rhombohedral RbPrSe2(10-14)/PuBr3-type DyCl3(010), fit 2; r²SCAN+rVV10; work of separation 0.207 J/m²; shortest distance across 3.21 Å; interface dipole 0.204 eV
P63/mmc Zr(10-10) on Pmmn Cu3Ge(001); r²SCAN+rVV10; work of separation 3.34 J/m²; shortest distance across 2.64 Å; contact potential -0.861 eV
I41/amd Sn(100) on C2/c Ta2O5(100); r²SCAN+rVV10; shortest distance across 2.74 Å; interface dipole -0.376 eV
I4/mmm BaO2(001) on I4/mmm SnF4(001); r²SCAN+rVV10 with HSE06 band edges; valence offset (film less substrate) 4.78 eV; conduction offset (film less substrate) 3.09 eV